According to r²SCAN, NdNi2Sb2 in P4/nmm has an unscreened Drude ħω_p of 3.87 eV, a smallest principal value of unscreened ħω_p of 3.41 eV, a lowest plasmon energy of 15.34 eV, an α_s (opaque sample) of 45 %, a daylight transmittance of a 10 nm film of 27 % and an energy width ΔE of the hyperbolic window of 0.00 eV.

At the r²SCAN level, Ag6TcF12 in R-3 shows an occupation n_4d per Ag atom of 9.7, a centre of gravity of the occupied Ag 4d states with respect to the Fermi energy of -1.72 eV, an occupation n_4d per Tc atom of 4.5, a centre of gravity of the occupied Tc 4d states with respect to the Fermi energy of -4.01 eV, an occupation n_2p per F atom of 5.6 and a centre of gravity of the occupied F 2p states with respect to the Fermi energy of -4.54 eV.